DFT results

Q: What does PET-OMat-S (machine-learned potential) give for GaAlN2 [R3m]?
A: The average volume per atom is 11 Å³ per atom.

Q: What does r2SCAN give for Ga2AlN3 [I-4m2, no. 119] (-1.6% uniaxial strain along [110])?
A: The a-axis length is 3.139 Å, the lattice parameter c is 13.43 Å, the density is 5.230 g/cm^3, the nearest-neighbor distance averaged over all atoms is 1.918 Å, the shortest N–neighbor distance in the first coordination shell is 1.892 Å and the longest N–X distance (X = first-shell neighbor) is 1.950 Å.